{"formula": "AlSb", "sg": "F-43m", "case": "recoiling Al atom, bonded to 4 Sb, 144-atom cell at 0 K, kicked along [-1 -0.72 0.65], 11° from pointing at a bonded neighbour, on a line that passes 0.5 Å from the Sb atom 2.6 Å ahead, one trajectory after a recoil of 18.8 eV", "xc": "r2SCAN molecular dynamics", "kinetic energy of the primary knock-on atom at 409.02 fs [eV]": 0.17, "kinetic energy of the primary knock-on atom at 608.68 fs [eV]": 0.24, "kinetic energy of the primary knock-on atom at 910.6 fs [eV]": 0.10, "kinetic energy of the primary knock-on atom at 1368.36 fs [eV]": 0.03}